First-principles data

When GaRh5CoMo (Pmmm) is calculated with PBEsol+SOC (remark: doubtful: it includes the strain energy of another functional's geometry), the energy relative to the composition-weighted average of MoRh6Ga and MoCo6Ga in their P4/mmm forms is 9.553 meV/atom. When MoCo4Rh2Ga (P4/mmm) is calculated with PBEsol+SOC (remark: doubtful: it includes the strain energy of another functional's geometry), the energy relative to the composition-weighted average of MoRh6Ga and MoCo6Ga in their P4/mmm forms is 28.26 meV/atom.